First-principles data

Crystal, Symmetry, System, Method, Result
Mo₀.₇₅Cr₀.₂₅P₄, "C2/c, No. 15", configurationally random alloy, r2SCAN, average nearest-neighbor distance d(Mo–P) 2.43 angstrom; average nearest-neighbor distance d(Cr–P) 2.36 angstrom
TaNbON (Ta fraction 0.75), "P2₁/c, No. 14", configurationally random alloy, r2SCAN, average nearest-neighbor distance d(Ta–O) 2.07 angstrom; average nearest-neighbor distance d(Ta–N) 2.10 angstrom; average nearest-neighbor distance d(Nb–O) 2.09 angstrom; average nearest-neighbor distance d(Nb–N) 2.10 angstrom
Ni₀.₃₇₅Mg₀.₆₂₅WO₄, "P2/c, No. 13", configurationally random alloy, r2SCAN+U, average nearest-neighbor distance d(Ni–O) 2.07 angstrom; average nearest-neighbor distance d(Mg–O) 2.09 angstrom
Cd₀.₉Mg₀.₁CN₂, "R3̄m, No. 166", configurationally random alloy, r2SCAN, average nearest-neighbor distance d(Cd–N) 2.37 angstrom; average nearest-neighbor distance d(Mg–N) 2.23 angstrom
Fe₀.₂₅Mn₀.₇₅B₄, "Pnnm, No. 58", configurationally random alloy, r2SCAN, average nearest-neighbor distance d(Fe–B) 2.14 angstrom; average nearest-neighbor distance d(Mn–B) 2.14 angstrom
Cu2Hg0.25Mn0.75SiSe4, Pmn21, random alloy, r2SCAN, average nearest-neighbor distance d(Hg–Se) 2.67 angstrom; average nearest-neighbor distance d(Mn–Se) 2.55 angstrom
Pb0.756Mg0.244Se, Fm-3m, random alloy, r2SCAN+rVV10, average nearest-neighbor distance d(Pb–Se) 3.06 angstrom; average nearest-neighbor distance d(Mg–Se) 2.85 angstrom
V0.5Mn0.5O2, Pnma, random alloy, r2SCAN+U, average nearest-neighbor distance d(V–O) 1.93 angstrom; average nearest-neighbor distance d(Mn–O) 1.91 angstrom
InN₀.₉₃₂Sb₀.₀₆₈, "P6₃mc, No. 186", configurationally random alloy, r2SCAN, average nearest-neighbor distance d(In–N) 2.18 angstrom; average nearest-neighbor distance d(In–Sb) 2.67 angstrom
Hf₀.₇₃₃Zr₀.₂₆₇S₃, "P2₁/m, No. 11", configurationally random alloy, r2SCAN+rVV10, average nearest-neighbor distance d(Hf–S) 2.62 angstrom; average nearest-neighbor distance d(Zr–S) 2.64 angstrom
Ni0.233Ru0.767Al, Pm-3m, random alloy, r2SCAN, average nearest-neighbor distance d(Ni–Al) 2.57 angstrom; average nearest-neighbor distance d(Ru–Al) 2.56 angstrom
In₀.₅Dy₀.₅TaO₄, "P2/c, No. 13", configurationally random alloy, r2SCAN, average nearest-neighbor distance d(In–O) 2.18 angstrom; average nearest-neighbor distance d(Dy–O) 2.28 angstrom
ZnSn₀.₅Si₀.₅P₂, "I4̄2d, No. 122", configurationally random alloy, r2SCAN, average nearest-neighbor distance d(Sn–P) 2.50 angstrom; average nearest-neighbor distance d(Si–P) 2.28 angstrom
Ca(V₀.₂₅Al₀.₇₅)₂O₄, "Pnma, No. 62", configurationally random alloy, r2SCAN+U, average nearest-neighbor distance d(V–O) 2.02 angstrom; average nearest-neighbor distance d(Al–O) 1.95 angstrom
Hf0.733Np0.267N, Fm-3m, random alloy, r2SCAN, average nearest-neighbor distance d(Hf–N) 2.29 angstrom; average nearest-neighbor distance d(Np–N) 2.40 angstrom
Sr₂.₆₆₇Ca₀.₃₃₃SiO, "Pnma, No. 62", configurationally random alloy, r2SCAN+rVV10, average nearest-neighbor distance d(Sr–O) 2.53 angstrom; average nearest-neighbor distance d(Ca–O) 2.42 angstrom